Calculated properties

DFT (r2SCAN) predicts that Al1 Pd1 Ti1 Zn1 (No. 216) has a number of 3d electrons per titanium atom in filled states of 3.0, a normalized first moment of the occupied Ti 3d projected density of states about E_F of -2.31 eV, a number of 4d electrons per palladium atom in filled states of 9.3, a normalized first moment of the occupied Pd 4d projected density of states about E_F of -4.36 eV, a number of 3d electrons per zinc atom in filled states of 9.9 and a normalized first moment of the occupied Zn 3d projected density of states about E_F of -8.18 eV.

DFT (r2SCAN) gives C3 Ga2 V5 (No. 166) a number of 2p electrons per carbon atom in filled states of 3.3 and a normalized first moment of the occupied C 2p projected density of states about E_F of -4.77 eV.

r2SCAN+U predicts that Cd1 F5 Pu1 (No. 15) has a number of 2p electrons per fluorine atom in filled states of 5.6 and a DOS-weighted average of E − E_VBM over occupied F 2p states of -5.14 eV.

DFT (r2SCAN) gives Ge7 In1 Ti4 (No. 119) a number of 4s electrons per germanium atom in filled states of 1.4, a normalized first moment of the occupied Ge 4s projected density of states about E_F of -8.91 eV, a number of 4p electrons per germanium atom in filled states of 2.8 and a normalized first moment of the occupied Ge 4p projected density of states about E_F of -3.86 eV.

DFT (r2SCAN) gives La2 Pt2 Si1 (No. 71) a number of 5d electrons per lanthanum atom in filled states of 2.1, a normalized first moment of the occupied La 5d projected density of states about E_F of -2.77 eV, a number of 4f electrons per lanthanum atom in filled states of 0.2, a normalized first moment of the occupied La 4f projected density of states about E_F of -2.24 eV, a number of 5d electrons per platinum atom in filled states of 8.9 and a normalized first moment of the occupied Pt 5d projected density of states about E_F of -3.80 eV.

DFT (r2SCAN) gives Ge1 Pd1 Zr1 (No. 62) a number of 4d electrons per zirconium atom in filled states of 3.0, a normalized first moment of the occupied Zr 4d projected density of states about E_F of -2.36 eV, a number of 4d electrons per palladium atom in filled states of 9.2, a normalized first moment of the occupied Pd 4d projected density of states about E_F of -3.78 eV, a number of 4s electrons per germanium atom in filled states of 1.3 and a normalized first moment of the occupied Ge 4s projected density of states about E_F of -9.38 eV.

DFT (r2SCAN) predicts that As2 Pd3 (No. 72) has a number of 4d electrons per palladium atom in filled states of 9.2, a normalized first moment of the occupied Pd 4d projected density of states about E_F of -3.37 eV, a number of 4s electrons per arsenic atom in filled states of 1.7, a normalized first moment of the occupied As 4s projected density of states about E_F of -11.25 eV, a number of 4p electrons per arsenic atom in filled states of 3.4 and a normalized first moment of the occupied As 4p projected density of states about E_F of -4.05 eV.

DFT (r2SCAN) predicts that Co8 Cr1 Hf3 (No. 160) has a number of 5d electrons per hafnium atom in filled states of 3.2, a normalized first moment of the occupied Hf 5d projected density of states about E_F of -2.74 eV, a number of 3d electrons per chromium atom in filled states of 5.1, a normalized first moment of the occupied Cr 3d projected density of states about E_F of -1.59 eV, a number of 3d electrons per cobalt atom in filled states of 7.8 and a normalized first moment of the occupied Co 3d projected density of states about E_F of -2.54 eV.

r2SCAN+rVV10 predicts that Ac2 K3 Se6 Y1 (No. 12) has a number of 3p electrons per potassium atom in filled states of 6.0, a DOS-weighted average of E − E_VBM over occupied K 3p states of -12.82 eV, a number of 4d electrons per yttrium atom in filled states of 1.7, a number of 6d electrons per actinium atom in filled states of 1.8, a number of 5f electrons per actinium atom in filled states of 0.5 and a DOS-weighted average of E − E_VBM over occupied Ac 5f states of -1.79 eV.

r2SCAN+U gives Ni1 O6 Ti1 Y2 (No. 146) a number of 2p electrons per oxygen atom in filled states of 5.0 and a DOS-weighted average of E − E_VBM over occupied O 2p states of -2.37 eV.

DFT (r2SCAN) gives Ag1 Pt1 (No. 59) a number of 5d electrons per platinum atom in filled states of 9.1, a normalized first moment of the occupied Pt 5d projected density of states about E_F of -2.83 eV, a number of 4d electrons per silver atom in filled states of 9.9 and a normalized first moment of the occupied Ag 4d projected density of states about E_F of -4.55 eV.

DFT (r2SCAN) gives Ca2 Ge1 Pd6 (No. 164) a number of 4d electrons per palladium atom in filled states of 9.5, a normalized first moment of the occupied Pd 4d projected density of states about E_F of -2.73 eV, a number of 4s electrons per germanium atom in filled states of 1.5, a normalized first moment of the occupied Ge 4s projected density of states about E_F of -9.36 eV, a number of 4p electrons per germanium atom in filled states of 2.7 and a normalized first moment of the occupied Ge 4p projected density of states about E_F of -4.20 eV.

DFT (r2SCAN) predicts that Ga1 Ge1 N1 Y4 (No. 63) has a number of 4d electrons per yttrium atom in filled states of 1.8, a normalized first moment of the occupied Y 4d projected density of states about E_F of -2.48 eV, a number of 4s electrons per gallium atom in filled states of 1.2, a normalized first moment of the occupied Ga 4s projected density of states about E_F of -6.24 eV, a number of 4p electrons per gallium atom in filled states of 2.7 and a normalized first moment of the occupied Ga 4p projected density of states about E_F of -1.44 eV.

r2SCAN+rVV10 predicts that La1 Sb1 Y1 (No. 139) has a number of 5d electrons per lanthanum atom in filled states of 2.5, a normalized first moment of the occupied La 5d projected density of states about E_F of -1.63 eV, a number of 4f electrons per lanthanum atom in filled states of 0.2, a normalized first moment of the occupied La 4f projected density of states about E_F of -1.14 eV, a number of 4d electrons per yttrium atom in filled states of 2.0 and a normalized first moment of the occupied Y 4d projected density of states about E_F of -1.95 eV.

DFT (r2SCAN) predicts that Cr2 N6 Pu3 (No. 139) has a number of 3d electrons per chromium atom in filled states of 4.3, a normalized first moment of the occupied Cr 3d projected density of states about E_F of -3.23 eV, a number of 6d electrons per plutonium atom in filled states of 1.5, a normalized first moment of the occupied Pu 6d projected density of states about E_F of -3.88 eV, a number of 5f electrons per plutonium atom in filled states of 5.1 and a normalized first moment of the occupied Pu 5f projected density of states about E_F of -1.37 eV.

DFT (r2SCAN) gives ScFeCo4 (F-43m) a number of 3d electrons per scandium atom in filled states of 2.1, a normalized first moment of the occupied Sc 3d projected density of states about E_F of -2.47 eV, a number of 3d electrons per iron atom in filled states of 6.6, a normalized first moment of the occupied Fe 3d projected density of states about E_F of -3.34 eV, a number of 3d electrons per cobalt atom in filled states of 7.8 and a normalized first moment of the occupied Co 3d projected density of states about E_F of -2.79 eV.

r2SCAN+rVV10 predicts that Ag1 Cu1 Ga1 In1 Se4 (No. 82) has a number of 5p electrons per indium atom in filled states of 1.5, a number of 4s electrons per gallium atom in filled states of 1.0, a DOS-weighted average of E − E_VBM over occupied Ga 4s states of -7.88 eV, a number of 4p electrons per gallium atom in filled states of 1.7, a number of 4p electrons per selenium atom in filled states of 4.6 and a DOS-weighted average of E − E_VBM over occupied Se 4p states of -3.46 eV.

r2SCAN+rVV10 predicts that Ba5 S4 Te1 (No. 12) has a number of 5p electrons per barium atom in filled states of 6.0, a DOS-weighted average of E − E_VBM over occupied Ba 5p states of -12.15 eV, a number of 5s electrons per tellurium atom in filled states of 1.8, a DOS-weighted average of E − E_VBM over occupied Te 5s states of -9.07 eV, a number of 5p electrons per tellurium atom in filled states of 5.4 and a DOS-weighted average of E − E_VBM over occupied Te 5p states of -0.78 eV.

r2SCAN+U gives O2 V1 (No. 15) a number of 3d electrons per vanadium atom in filled states of 2.9, a DOS-weighted average of E − E_VBM over occupied V 3d states of -3.77 eV, a number of 2p electrons per oxygen atom in filled states of 4.8 and a DOS-weighted average of E − E_VBM over occupied O 2p states of -4.08 eV.

r2SCAN+U predicts that Cs2 O13 V5 (No. 107) has a number of 5p electrons per cesium atom in filled states of 6.0, a DOS-weighted average of E − E_VBM over occupied Cs 5p states of -7.25 eV, a number of 3d electrons per vanadium atom in filled states of 2.9, a DOS-weighted average of E − E_VBM over occupied V 3d states of -4.57 eV, a number of 2p electrons per oxygen atom in filled states of 4.8 and a DOS-weighted average of E − E_VBM over occupied O 2p states of -3.78 eV.

r2SCAN+U gives Br6 K1 Ni1 Pu1 (No. 163) a number of 3p electrons per potassium atom in filled states of 6.0, a DOS-weighted average of E − E_VBM over occupied K 3p states of -12.82 eV, a number of 3d electrons per nickel atom in filled states of 8.3, a DOS-weighted average of E − E_VBM over occupied Ni 3d states of -4.01 eV, a number of 6d electrons per plutonium atom in filled states of 1.8 and a number of 5f electrons per plutonium atom in filled states of 5.2.

DFT (r2SCAN) predicts that CeOs4B4 (P42/n) has a number of 5d electrons per cerium atom in filled states of 2.2, a DOS-weighted average of E − E_VBM over occupied Ce 5d states of -3.06 eV, a number of 4f electrons per cerium atom in filled states of 1.1, a DOS-weighted average of E − E_VBM over occupied Ce 4f states of -0.57 eV, a number of 5d electrons per osmium atom in filled states of 6.8 and a DOS-weighted average of E − E_VBM over occupied Os 5d states of -3.53 eV.

DFT (r2SCAN) predicts that Cu4 Zn2 Zr3 (No. 164) has a number of 4d electrons per zirconium atom in filled states of 3.5, a normalized first moment of the occupied Zr 4d projected density of states about E_F of -2.17 eV, a number of 3d electrons per copper atom in filled states of 9.7, a normalized first moment of the occupied Cu 3d projected density of states about E_F of -3.48 eV, a number of 3d electrons per zinc atom in filled states of 9.9 and a normalized first moment of the occupied Zn 3d projected density of states about E_F of -7.18 eV.

DFT (r2SCAN) predicts that tumchaite (Na2ZrSi4O11·2H2O) has a number of 4d electrons per zirconium atom in filled states of 1.7, a DOS-weighted average of E − E_VBM over occupied Zr 4d states of -2.98 eV, a number of 1s electrons per hydrogen atom in filled states of 0.4, a DOS-weighted average of E − E_VBM over occupied H 1s states of -6.41 eV, a number of 3p electrons per silicon atom in filled states of 0.9 and a DOS-weighted average of E − E_VBM over occupied Si 3p states of -4.33 eV.

DFT (r2SCAN) gives Pt1 Ta2 Ti1 (No. 131) a number of 3d electrons per titanium atom in filled states of 2.9, a normalized first moment of the occupied Ti 3d projected density of states about E_F of -1.56 eV, a number of 5d electrons per tantalum atom in filled states of 4.1, a normalized first moment of the occupied Ta 5d projected density of states about E_F of -2.51 eV, a number of 5d electrons per platinum atom in filled states of 8.7 and a normalized first moment of the occupied Pt 5d projected density of states about E_F of -4.56 eV.

r2SCAN+U predicts that Cu1 Mn1 O6 Sr3 (No. 15) has a number of 3d electrons per copper atom in filled states of 9.2, a DOS-weighted average of E − E_VBM over occupied Cu 3d states of -3.51 eV, a number of 3d electrons per manganese atom in filled states of 4.8, a DOS-weighted average of E − E_VBM over occupied Mn 3d states of -3.64 eV, a number of 2p electrons per oxygen atom in filled states of 5.2 and a DOS-weighted average of E − E_VBM over occupied O 2p states of -2.03 eV.

r2SCAN+rVV10 gives Bi1 Hf1 Sb1 Zr1 (No. 187) a number of 6p electrons per bismuth atom in filled states of 3.6, a normalized first moment of the occupied Bi 6p projected density of states about E_F of -3.14 eV, a number of 5s electrons per antimony atom in filled states of 1.5, a normalized first moment of the occupied Sb 5s projected density of states about E_F of -10.54 eV, a number of 5p electrons per antimony atom in filled states of 3.7 and a normalized first moment of the occupied Sb 5p projected density of states about E_F of -3.87 eV.

r2SCAN+rVV10 predicts that Au1 P1 Rb1 S2 Se1 (No. 12) has a number of 4p electrons per rubidium atom in filled states of 6.0, a DOS-weighted average of E − E_VBM over occupied Rb 4p states of -10.16 eV, a number of 5d electrons per gold atom in filled states of 9.6, a DOS-weighted average of E − E_VBM over occupied Au 5d states of -3.11 eV, a number of 3p electrons per phosphorus atom in filled states of 3.0 and a number of 4p electrons per selenium atom in filled states of 4.6.

DFT (r2SCAN) gives Hf3NiPd3As4 (Pm) a number of 4s electrons per arsenic atom in filled states of 1.5, a normalized first moment of the occupied As 4s projected density of states about E_F of -12.18 eV, a number of 4p electrons per arsenic atom in filled states of 3.7 and a normalized first moment of the occupied As 4p projected density of states about E_F of -4.30 eV.

r2SCAN+rVV10 predicts that C1 F3 Sc3 (No. 148) has a number of 3d electrons per scandium atom in filled states of 1.6, a normalized first moment of the occupied Sc 3d projected density of states about E_F of -3.65 eV, a number of 2p electrons per carbon atom in filled states of 3.5, a normalized first moment of the occupied C 2p projected density of states about E_F of -3.18 eV, a number of 2p electrons per fluorine atom in filled states of 5.6 and a normalized first moment of the occupied F 2p projected density of states about E_F of -8.36 eV.

DFT (r2SCAN) gives Bi1 Pu1 Rh1 (No. 62) a number of 6d electrons per plutonium atom in filled states of 2.3, a number of 5f electrons per plutonium atom in filled states of 5.4, a normalized first moment of the occupied Pu 5f projected density of states about E_F of -1.10 eV, a number of 4d electrons per rhodium atom in filled states of 8.4, a normalized first moment of the occupied Rh 4d projected density of states about E_F of -2.29 eV and a number of 6s electrons per bismuth atom in filled states of 1.5.

DFT (r2SCAN) predicts that In5 Rb1 S8 (No. 12) has a number of 4p electrons per rubidium atom in filled states of 6.0, a DOS-weighted average of E − E_VBM over occupied Rb 4p states of -10.28 eV, a number of 5s electrons per indium atom in filled states of 0.9, a DOS-weighted average of E − E_VBM over occupied In 5s states of -5.55 eV, a number of 5p electrons per indium atom in filled states of 1.5 and a number of 3p electrons per sulfur atom in filled states of 4.7.